DFT results

Zr2TaGe2 (space group P4/mbm)
functional: rVV10
remark: doubtful: it includes the strain energy of another functional's geometry
formation energy: -0.60 eV per atom

Fe2Co4Si3Ge (space group Pmm2)
functional: MACE-MPA-0 (machine-learned potential)
formation energy: -0.31 eV per atom

L21 TiRu2Ge
functional: PET-OMAD-S (machine-learned potential)
formation energy: -0.74 eV per atom

Mg3Ta2TiOs6 (space group Cmmm)
functional: r²SCAN
formation energy: -0.20 eV per atom

HfBi3 (space group Cmcm)
functional: PET-OMat-S (machine-learned potential)
formation energy: -0.02 eV per atom

Sc3RuPt2 (space group P4/mmm)
functional: r²SCAN
formation energy: -1.15 eV per atom

La3Pd4Ga4 (space group Immm)
functional: HSE06
formation energy: -0.95 eV per atom

Sr2PdAg (space group P21/m)
functional: PBEsol
formation energy: -0.42 eV per atom

CuZn2Al (space group Pmmn)
functional: MACE-MPA-0 (machine-learned potential)
formation energy: -0.05 eV per atom

BaCdS2 (space group Pnma)
functional: PBEsol
formation energy: -1.41 eV per atom

Co2AgNi6Cu6 (space group Fmm2)
functional: r²SCAN
formation energy: 0.10 eV per atom

InGaAl4SbAs5 (space group Cm)
functional: HSE06
formation energy: -0.48 eV per atom

Ag3Cu2 (space group I4/mmm)
functional: MACE-MPA-0 (machine-learned potential)
formation energy: 0.05 eV per atom

Na4LiRuO4 (space group C2)
functional: HSE06
formation energy: -1.39 eV per atom

Tl3InCu2Cl4Br4 (space group Amm2)
functional: PBEsol
formation energy: -0.74 eV per atom

Ag2SnSe3 (space group Fdd2)
functional: MS-PBEl
remark: doubtful: it includes the strain energy of another functional's geometry
formation energy: -0.18 eV per atom

Ag5AuIn4Sb4 (space group P-1)
functional: vdW-DF-C09
remark: doubtful: it includes the strain energy of another functional's geometry
formation energy: 0.06 eV per atom

Mg2LaAu4Zn (space group R-3m)
functional: PET-OMAD-S (machine-learned potential)
formation energy: -0.55 eV per atom

Sc2Zr6SO (space group Fm-3m)
functional: SCAN
remark: doubtful: it includes the strain energy of another functional's geometry
formation energy: -0.99 eV per atom

Zr3Ti2Al3 (space group C2)
functional: r²SCAN
formation energy: -0.33 eV per atom

Ti2I5Br (space group Amm2)
functional: HSE06+D3(BJ)
remark: doubtful: it includes the strain energy of another functional's geometry
formation energy: -1.30 eV per atom

Au2Al (space group Cmc21)
functional: r2SCAN+D3(BJ)
formation energy: -0.31 eV per atom
lab value: Au2Al (phase not stated): formation enthalpy -25 kcal/mol (298 K)

CaZrP2O8 (space group C2/m)
functional: MACE-MPA-0 (machine-learned potential)
formation energy: -2.96 eV per atom

FeNi2 (space group P-62m)
functional: MS-PBEl
remark: doubtful: it includes the strain energy of another functional's geometry
formation energy: -0.01 eV per atom

La6RhTe2 (space group P-62m)
functional: PBEsol
formation energy: -0.91 eV per atom

BeHg3Te3S (space group Pm)
functional: PET-OMat-S (machine-learned potential)
formation energy: -0.16 eV per atom

KLaS2 (space group R-3m)
functional: PBEsol
formation energy: -1.93 eV per atom

YSc2InN4 (space group P2/m)
functional: WC
formation energy: -1.66 eV per atom

RuPt2Ni2Al5 (space group P4mm)
functional: r²SCAN
formation energy: -0.84 eV per atom

Pb2ZnSnSe2Te2 (space group P-1)
functional: SOGGA
remark: doubtful: it includes the strain energy of another functional's geometry
formation energy: -0.29 eV per atom

TiMo7N8 (space group P-6m2)
functional: BLYP
remark: doubtful: it includes the strain energy of another functional's geometry
formation energy: -0.68 eV per atom

HfW3Mo4N8 (space group Pm)
functional: r²SCAN
formation energy: -0.55 eV per atom